Calculated properties

When ScNbCo2 (P4/mmm) is calculated with DFT-PBEsol, the unit-cell parameter a is 3.031 Å, the c-axis lattice parameter is 6.274 Å, the density is 7.369 g/cc, the ⟨dNN⟩ is 2.620 Å and the smallest interatomic separation is 2.582 Å.
We ran DFT-r2SCAN on SrAg2SeTe (P3m1, trigonal) and found that its unit-cell parameter a is 4.568 Å and its c-axis lattice parameter is 7.510 Å.
When KZnSb (P-6m2) is calculated with DFT-HSE06, the unit-cell parameter a is 4.536 Å, the c-axis lattice parameter is 5.418 Å, the density is 3.892 g/cc, the ⟨dNN⟩ is 3.002 Å and the smallest interatomic separation is 2.619 Å.
We ran DFT-r2SCAN on Mn substituting for Fe (next to 8 Fe) in Fe3Ir (Fm-3m, cubic) (1 out of 24) and found that its unit-cell parameter a is 5.892 Å, its ⟨d⟩ from the doped site to its 8 NNs is 2.589 Å and its change in cell volume per atom is 0.548 %.
When RbNiC2N2Cl (I4/mmm, tetragonal) is calculated with DFT-r2SCAN, the unit-cell parameter a is 7.054 Å and the c-axis lattice parameter is 10.95 Å.
We ran DFT-PBEsol on Y2C3N6 (C2/m, monoclinic) and found that its unit-cell parameter a is 14.13 Å, its b-axis lattice constant is 3.748 Å and its c-axis lattice parameter is 5.209 Å.
When O substituting for Se (site 3 of 3) in wurtzite-stannite MgCu2SiSe4 (1 out of 16) is calculated with DFT-r2SCAN, the unit-cell parameter a is 7.832 Å, the b-axis lattice constant is 6.824 Å, the c-axis lattice parameter is 6.429 Å, the ⟨d⟩ from the doped site to its 4 NNs is 2.246 Å and the change in cell volume per atom is -2.253 %.
When Ge substituting for Sn in Ag7Sn (Fm-3m, cubic) (1 out of 4) is calculated with DFT-r2SCAN, the unit-cell parameter a is 8.291 Å, the ⟨d⟩ from the doped site to its 12 NNs is 2.894 Å and the change in cell volume per atom is -0.895 %.
When Ti substituting for Al in chalcopyrite CuAlTe2 (1 out of 8) is calculated with DFT-r2SCAN, the unit-cell parameter a is 6.040 Å, the c-axis lattice parameter is 12.07 Å, the ⟨d⟩ from the doped site to its 4 NNs is 2.699 Å and the change in cell volume per atom is 0.466 %.
We ran DFT-r2SCAN on Cd substituting for In (site 1 of 2) in In3Ga2AlAs6 (C2, monoclinic) (x_Cd = 11.1%) and found that its unit-cell parameter a is 13.24 Å, its b-axis lattice constant is 5.847 Å, its c-axis lattice parameter is 8.346 Å, its ⟨d⟩ from the doped site to its 4 NNs is 2.613 Å and its change in cell volume per atom is -0.214 %.
When Sc3In2AlN6 (Pmm2, orthorhombic) is calculated with DFT-r2SCAN, the unit-cell parameter a is 3.164 Å, the b-axis lattice constant is 4.521 Å and the c-axis lattice parameter is 9.507 Å.
We ran DFT-r2SCAN on W substituting for vanadium in D022 VPd3 (I4/mmm, tetragonal) (1 out of 8) and found that its unit-cell parameter a is 3.852 Å, its c-axis lattice parameter is 7.825 Å, its ⟨d⟩ from the doped site to its 12 NNs is 2.730 Å and its change in cell volume per atom is 0.574 %.